Computed values

Cu(111) (clean surface), surface Cu atom (bonded to 9 Cu, and to S of the adsorbate; 0.1 Å above the adsorbate-free surface's top heavy atom; one of 2 alike) beside the adsorbed product of the step EtSH → SEt* + H* (EtSH dissociates at a bond to H), coverage 1.14 per nm² | r2SCAN ΔSCF on r2SCAN+rVV10 geometries (remark: its lab check passed, but had no case like this; the product may have lower forms) | core-level Cu 2p3/2 binding energy (from the Fermi level, calibrated to one measured line): 932.72 eV | core-level Cu 2p3/2 binding-energy shift (relative to the substrate's own line): -0.08 eV | initial-state part of the Cu 2p3/2 shift (relative to the substrate's own line): 0.01 eV | final-state (screening) part of the Cu 2p3/2 shift (relative to the substrate's own line): -0.09 eV